Calculated properties

compound & case & functional & result \\
\hline
gas-phase reaction Co(acac)2 + CH3 → Co(CH3C(O)CHC(CH2)O)(acac) + CH4 & acac: acetylacetonate & ωB97X-D3(BJ) & activation entropy at 298 K and 1 bar (from separated reactants, quintet path) -122.0 J/(mol K); zero-point contribution to the activation enthalpy (from separated reactants, quintet path) -2.4 kJ/mol \\
protonolysis reaction Al(C2H5)F2(g) + HF(g) → AlF3(g) + C2H6(g) & - & ωB97X-D3(BJ) & molar activation entropy from infinitely separated reactants along the singlet reaction path at 1 bar and 298 K -144.3 J/(mol K); zero-point energy of the singlet transition state relative to the separated reactants 1.8 kJ/mol \\
the gas-phase abstraction Ta(CH3)3Cl2 + NH2 → Ta(CH2)(CH3)2Cl2 + NH3 & - & ωB97X-D3(BJ) & entropy of activation at 298 K and 1 bar (doublet pathway, from separated reactants) -158.0 J/(mol K); ZPE contribution to ΔH‡ relative to the separated reactants on the doublet surface 6.1 kJ/mol \\
abstraction reaction AlCl3 + GeH3 → AlCl2 + GeH3Cl in the gas phase & - & ωB97X-D3(BJ) & entropy of activation at 298 K and 1 bar (doublet pathway, from separated reactants) -118.6 J/(mol K); ZPE contribution to ΔH‡ relative to the separated reactants on the doublet surface 3.4 kJ/mol \\